r2SCAN+rVV10 predicts that a free-standing (110) film of 8 cation layers cut from polar orthorhombic (Pca21) HfO2 (polar axis c, with 1 HF taken up on each face per 36 Å² cell) (remark: not checked against measurements) has a surface energy (mean of both faces, relative to the crystal and free HF at 0 K) of 0.76 J/m², an energy relative to the bulk monoclinic (P21/c) phase and free HF at 0 K of 261.1 meV per cation, an energy of the crystal that it was cut from relative to the bulk monoclinic (P21/c) phase of 44.8 meV per cation and an energy change from the bare film (per HF taken up, negative if favorable) of -2.991 eV.
r2SCAN meta-GGA gives a Zn atom (bonded to 4 O; 3.19 Å from the defect) at interstitial H (charge -1; as H on metal; nearest metals Zn at 1.7 Å, Zn at 1.7 Å, Zn at 2.6 Å, In at 3.0 Å and Zn at 3.1 Å) in amorphous In-Zn oxide (In:Zn = 1:3) (remark: not checked against measurements; a learned potential made the glass; usually not the lowest form at this charge; includes a lasting rearrangement of the glass; without the cell's charged background, about 0.2 eV higher per unit of positive charge; with the core hole its sign may differ) an initial-state Zn 1s binding-energy shift (relative to its element's mean in the defect-free film) of -0.14 eV and an initial-state Zn 1s binding-energy shift (relative to the same atom without the defect) of 0.02 eV.
PBEsol ΔSCF on r2SCAN geometries predicts that Mg on Si's site next to a vacancy of O in alpha-quartz SiO2 [P3221] (charge 0, atom: O with 1 Si at 1.55 Å and 1 Mg at 1.82 Å, 1.8 Å from the defect) (remark: such values missed their lab check; an unsure alignment) has a core-level O 1s binding-energy shift (relative to the perfect crystal) of -2.47 eV.
RPBE on rescaled r2SCAN geometries gives the interstitial N-N pair in Ir [Fm-3m] (108-atom host supercell) (remark: not checked against measurements; the interaction reaches far, so further shells and periodic images may matter; only an order of magnitude, with no vibrational entropy) a log10 of the equilibrium pairing constant (the pairs' concentration over the product of the lone atoms', all per host atom, in dilute solution at 100 °C) of 4.2 and a log10 of the equilibrium pairing constant (the pairs' concentration over the product of the lone atoms', all per host atom, in dilute solution at 400 °C) of 2.3.
HSE06 hybrid DFT gives Al on C's site next to O on C's site in C [Fd-3m] (in its lowest form at each charge) a lowest principal value of the elastic dipole (positive if it expands the crystal) (charge +1, Fermi level at the valence band top) of 23.2 eV, a middle principal value of the elastic dipole (positive if it expands the crystal) (charge +1, Fermi level at the valence band top) of 34.6 eV and a highest principal value of the elastic dipole (positive if it expands the crystal) (charge +1, Fermi level at the valence band top) of 34.6 eV.
r2SCAN meta-GGA gives a C vacancy near the interface of SiO2 on 4H-SiC(11-20) (in 4H-SiC, d = 3.8 Å from interface 1, site CN = 4 (Si)) (remark: one site in one model; the same calculation in HSE06 missed its lab check) an effective correlation energy U (charge +1) of 0.29 eV, an effective correlation energy U (charge 0) of 0.95 eV and an effective correlation energy U (charge -1) of 0.07 eV.
HSE06 on r2SCAN geometries gives an O atom (bonded to 2 In and 1 Ga; 3.74 Å from the defect) at interstitial H (charge -1; as a hydroxyl; nearest metals Ga at 2.5 Å, In at 2.6 Å, Zn at 2.8 Å, In at 3.0 Å and In at 3.1 Å) in reduced-density amorphous InGaZnO$_4$ (ρ = 5.24 g cm⁻³) (remark: such values missed their lab check; a learned potential made the glass; metals trap two of the electrons, and in HSE06 such forms are almost never as stable as charge +1) a quadrupole coupling C_Q of ¹⁷O of 4.51 MHz.
B2GP-PLYP-D3(BJ)//ωB97X-D3(BJ) gives the gas-phase dissociative ionization e⁻ + Co(CO)(NO)(PH3) → Co(CO)(PH3) + NO⁺ + 2 e⁻ (remark: not checked against measurements; the double hybrid and the other functionals disagree; spin-contaminated) a thermochemical threshold energy at 0 K of 10.11 eV.
r2SCAN+rVV10 gives (Zn, Si)-codoped w-Al$_{0.67}$Sc$_{0.33}$N with Zn on 4.17% and Si on 4.17% of cation sites (zero stress, one Al$_{28}$Sc$_{16}$Si$_2$Zn$_2$N$_{48}$ special quasirandom structure (SQS)) a static permittivity perpendicular to c (at fixed strain) of 9.61 and a static permittivity along c (at fixed strain) of 13.22.
ωB97X-D3(BJ) predicts that gaseous AlH2Me⁺ (doublet, cation of: dihydrido(methyl)aluminium) has a Al-H distance (center to ligand) of 1.557 Å, a Al-C distance of 2.270 Å, a smallest C-Al-H angle of 102 degrees, a largest C-Al-H angle of 105 degrees and a H-Al-H angle of 153 degrees.
PBEsol on r2SCAN+rVV10 geometries predicts that a shorted capacitor of wurtzite Al0.75Sc0.25N (0001) between Zr-ended ZrN(111) electrodes (8 cation planes thick, ordered alloy with zigzag chains of the rarer cation, rock-salt ZrN strained to fit the film, abrupt single-domain model) (remark: the same calculation in r2SCAN+rVV10 missed its lab check; a band edge is near the Fermi level in r2SCAN+rVV10, so carriers may spill into the film; includes any change in the interface's bonding) has a change in the electron barrier on polarization switching (pointing away from the electrode minus toward it) of -1.04 eV.
r2SCAN meta-GGA predicts that the Cl_O defect in a-In-Ga-O (In/Ga = 2/1) (original O-site coordination: 1 Ga + 2 In at 1.85, 2.07 and 2.11 Å, respectively) (remark: a learned potential made the glass; not checked against measurements; one site in one model; may include the glass's own relaxation; in a larger cell the conduction band may take its electrons) has a transition level below conduction band (+1/-1) of -1.83 eV.
r2SCAN meta-GGA predicts that an O atom (bonded to 2 Ga and 2 Zn; 3.61 Å from the defect) at an O vacancy holding two H (charge +2; as one H on metal and a hydroxyl; the missing O was bonded to 1 In and 3 Zn; nearest metals Zn at 2.0 Å, Zn at 2.0 Å, In at 2.1 Å, Zn at 2.4 Å and Zn at 3.6 Å) in a-InGaZnO (In:Ga:Zn = 1:1:2) (remark: not checked against measurements; a learned potential made the glass; without the cell's charged background, about 0.2 eV higher per unit of positive charge; with the core hole its sign may differ) has an initial-state O 1s binding-energy shift (relative to its element's mean in the defect-free film) of 1.27 eV and an initial-state O 1s binding-energy shift (relative to the same atom without the defect) of 0.03 eV.
r2SCAN+rVV10 predicts that the reaction Zr-O + NH3 → Zr-NH2 + H-O of one molecule with one Zr-O bond in vitreous ZrO$_2$ (at one 2.18 Å bond picked for a low product, with the attacked Zr bonded to 6 O, and the leaving O to 4 Zr at angles of 100°, 103° and 106° to the bond, before the molecule comes) (remark: a learned potential made the glass) has a Bader charge of the attacked Zr of 2.64 e and a Bader charge of the leaving O of -1.35 e.
DFT (PBEsol) gives O-deficient orthorhombic Pca2_1 Hf$_{0.75}$Zr$_{0.25}$O$_2$ with uncompensated vacancies on 1.56% of the O sites (stress-free boundary conditions, one quasirandom Hf$_{24}$Zr$_8$O$_{63}$ simulation cell, whole-cell polarization switching that swaps polar and spacer layers) (remark: not checked against measurements; another path to the same state is lower) a switching barrier of 105.4 meV per formula unit.
harmonic transition-state theory on r2SCAN+rVV10//rev-vdW-DF2 gives the reaction MoI4* → MoI3* + I* on Si-terminated Mo3Si(110) (remark: the same calculation in rev-vdW-DF2 missed its lab check on barriers; it probably has a faster way to split) a log10 of the forward rate constant in s⁻¹ (200 °C) of 9.7, a log10 of the forward rate constant in s⁻¹ (300 °C) of 10.2, a log10 of the forward rate constant in s⁻¹ (400 °C) of 10.6, a log10 of the backward rate constant in s⁻¹ (300 °C, per site at unit coverages) of 1.9 and a log10 of the reaction probability per collision from the gas (300 °C) of 0.0.
rev-vdW-DF2//r2SCAN+rVV10 gives the reaction PH3(g) → PH2* + H* (dissociative adsorption) at two neighbouring rebonded atoms at a step's foot (bare Ge and bare Ge) on otherwise H-covered Si(001)-(2×1) with SB steps (rebonded) (slab model with a 4.73 nm² lateral cell) (remark: not checked against measurements) an adsorption energy before reaction (negative if bound) of -1.00 eV and a reaction energy (from the separated reactants to the product) of -1.85 eV.
rev-vdW-DF2 gives a bilayer of H-MoSTe (S-Mo-Te from the bottom) on WSe2 in AbA AbA stacking (stacking order: bottom → top, anions: uppercase, in-plane lattices: strained to match) (remark: not checked against measurements) an electrostatic potential step (vacuum above minus below) of 1362.9 mV.
HSE06 + one-dimensional multiphonon theory gives the point defect H$_{\mathrm{i}}$ in 4H-SiC (total magnetization (μB): 0 for q = +1, 1 for q = 0) (remark: one charge is never the lowest (negative U); one vibration describes it poorly; from an extrapolated curve; other routes probably dominate; such values missed their lab check badly, and real capture can be far faster) a direct multiphonon capture cross-section at 300 K (electron capture at charge +1) of 1.8e-15 cm², a direct multiphonon capture cross-section at 150 K (electron capture at charge +1) of 3.3e-15 cm², a direct multiphonon capture cross-section at 450 K (electron capture at charge +1) of 1.6e-15 cm², a direct multiphonon capture coefficient at 300 K (electron capture at charge +1) of 3.5e-08 cm³/s and an activation energy of the capture cross-section near 300 K (electron capture at charge +1) of -0.02 eV.
PBEsol ΔSCF on r2SCAN+rVV10 geometries predicts that a surface Ta atom (bonded to 6 O; 2.8 Å below the surface's top heavy atom; one of 3 alike) of a-Ta$_2$O$_5$ (4.7 OH/nm²) (remark: its lab check passed, but had no case like this; one small patch, and a learned potential made the glass; the surface is metastable, as it has a lower form; its calibration, in a metal, may not carry over; less sure for a transition metal in a compound) has a core-level Ta 4f7/2 binding energy (from the vacuum level, calibrated to one measured line) of 30.28 eV.
RPBE-D3//r2SCAN+rVV10 predicts that BCl$_3$(ads) on a-Al$_2$O$_3$, OH site density 7.2 /nm² (intact molecule, surface coverage 0.90 nm^-2) (remark: not checked against measurements; one small patch, and a learned potential made the glass; the surface is metastable, as it has a lower form; a bond of the surface opens) has an adsorption energy (negative if bound) of -1.48 eV.
LC-ωPBE gives a Ge dangling bond (backed by three Ge) near the interface of SiO2 on Ge(001) (0.7 Å into the Ge from interface 1, total charge 0, reaction: Ge• + HF → Ge-F + H) (remark: one path at one site in one model; the released atom ends up bonded, not free; an end point may not be fully relaxed; not checked against measurements) an energy of the initial state relative to the neutral dangling bond alone and HF in the gas of -0.06 eV, an energy of the transition state relative to the neutral dangling bond alone and HF in the gas of 1.84 eV, an energy of the final state relative to the neutral dangling bond alone and HF in the gas of 0.34 eV and a reaction energy from separated reactants to separated products of 1.14 eV.
a mean-field microkinetic model on RPBE//rev-vdW-DF2 (worse than guessing on published processes) predicts that thermal ALD of RhAl on Al/Rh-terminated RhAl(110) from RhCp(CO)2, then AlI3, then H2 (doses: 10 Pa for 2 s then 100 Pa for 10 s then 100 Pa for 10 s, with 5 s purges) (remark: this model missed its lab check; the model has no sink for the precursor's carbon, so any that stays limits growth; self-limited growth) has a net Al growth per cycle (300 °C) of 2.9 atoms/nm², a net Rh growth per cycle (300 °C) of 2.9 atoms/nm², a net Al growth per cycle (400 °C) of 2.9 atoms/nm² and a net Rh growth per cycle (400 °C) of 2.9 atoms/nm².
rev-vdW-DF2 gives freestanding 1T-HfS$_2$ monolayer with one Pt adatom (remark: not checked against measurements) a binding energy of the free neutral atom to the sheet (positive if bound) of 4.62 eV.